Simulation summary

triclinic Tl₂RuBr₂F₄ in P1̄ / r²SCAN / m*h (28° off [110]) 4.3 mₑ / hole mass 13° off the c-axis 11 mₑ / m*h (9° off [11̄1]) 46 mₑ